* monoclinic InGaAlP$_{3}$ (space group Cm): PBE+D3 electron effective mass 0.16 mₑ
* BaAg2O2 (space group I41/amd), +1% biaxial strain in the (110) plane: PW91 (remark: doubtful: the differences between the cells may be largely numerical noise or rounding) electron effective mass 0.75 mₑ